First-principles data

Cs₂LiVS₄ (Fddd, No. 70) (-1.2% uniaxial strain along [010]) was studied in GGA-PBEsol, where its longest distance from Cs to its first shell of neighbours equals 3.806 Å and its mean transverse strain equals 0.341 %.
Within GGA-PBE, CuCd₂GaS₄ (I4̄2m, No. 121) (-3.6% biaxial strain in the (100) plane, other dimensions held) is found to have an energy relative to the unstrained cell of 26.90 meV/atom and a mean in-plane stress, positive in tension of -5.788 GPa.
Within GGA-PBE, CdCoO₃ (P4/mmm, No. 123) (at 8 GPa) is found to have a calculated band gap of 0.00 eV.
Within WC, YInAl₂N₄ (C2/m, No. 12) is found to have a mean electron effective mass of 0.50 electron masses.